## Bi-doped ZnO (P63mc, 2.78% of Zn sites substituted, 1.2×10²¹ cm⁻³), periodic array of neutral dopants, at the undoped r2SCAN lattice, no spin-orbit coupling
LAK on r²SCAN geometries results
remark: the same calculation in HSE06 missed its lab check
computed change in the band gap (undoped host with as many electrons in jellium): -0.009 eV
rise of the absorption edge (undoped host with as many electrons in jellium): 1.313 eV
optical effective mass (undoped host with as many electrons in jellium): 0.469 m_e
unscreened plasma energy (undoped host with as many electrons in jellium): 1.86 eV

## Si-doped InAlP2 (P-4m2, 3.12% of Al sites substituted, 3.4×10²⁰ cm⁻³), ordered alloy, periodic array of neutral dopants, at the undoped r2SCAN lattice, no spin-orbit coupling
DFT-r2SCAN results
remark: the same calculation in HSE06 missed its lab check
computed change in the band gap (undoped host with as many electrons in jellium): -0.005 eV